Task: estimate the HSE06 hybrid DFT result for GaAl3As3P [R3m].
Answer: calculated smallest direct gap 2.044 eV

Q: What does DSH give for NaLi3Be2S4 [Cm]?
A: The calculated smallest direct gap is 6.042 eV.

Q: What does HSEsol give for NaSrHgBi [F-43m]?
A: The calculated smallest direct gap is 0.546 eV.

Task: estimate the r2SCAN+D4 result for Cd2Hg2ZnS5 [R3m].
Answer: calculated smallest direct gap 0.602 eV